Computed values

Mg2RhPd (P4/mmm, tetragonal) / DFT (r2SCAN) / states at the Fermi level per eV per atom of its element (Rh 4d) 0.35 / states at the Fermi level per eV per atom of its element (Pd 4d) 0.095
CuAgIn (Ima2, orthorhombic) / DFT (r2SCAN) / states at the Fermi level per eV per atom of its element (Cu 3d) 0.049 / states at the Fermi level per eV per atom of its element (Ag 4d) 0.031 / states at the Fermi level per eV per atom of its element (In 5s) 0.061 / states at the Fermi level per eV per atom of its element (In 5p) 0.26
Na2Mn2TaSe6 (C2/m, monoclinic) / DFT (r2SCAN) / states at the Fermi level per eV per atom of its element (Mn 3d) 0.20 / states at the Fermi level per eV per atom of its element (Ta 5d) 0.14 / states at the Fermi level per eV per atom of its element (Se 4p) 0.17
AgSe3 (I4/mmm, tetragonal) / DFT (r2SCAN) / states at the Fermi level per eV per atom of its element (Ag 4d) 0.22 / states at the Fermi level per eV per atom of its element (Se 4p) 0.49
tetragonal Cr5Si3 / DFT (r2SCAN) / states at the Fermi level per eV per atom of its element (Cr 3d) 0.75 / states at the Fermi level per eV per atom of its element (Si 3p) 0.12
Sc6PdSi2 (P-62m, hexagonal) / DFT (r2SCAN) / states at the Fermi level per eV per atom of its element (Sc 3d) 0.66 / states at the Fermi level per eV per atom of its element (Pd 4d) 0.16 / states at the Fermi level per eV per atom of its element (Si 3p) 0.20
CrPd8Pt2 (C2/m, monoclinic) / DFT (r2SCAN) / states at the Fermi level per eV per atom of its element (Cr 3d) 1.81 / states at the Fermi level per eV per atom of its element (Pd 4d) 1.20 / states at the Fermi level per eV per atom of its element (Pt 5d) 1.55
Ca2LaPt3 (Cmmm, orthorhombic) / DFT (r2SCAN) / states at the Fermi level per eV per atom of its element (Ca 3d) 0.23 / states at the Fermi level per eV per atom of its element (La 5d) 0.58 / states at the Fermi level per eV per atom of its element (La 4f) 0.042 / states at the Fermi level per eV per atom of its element (Pt 5d) 0.11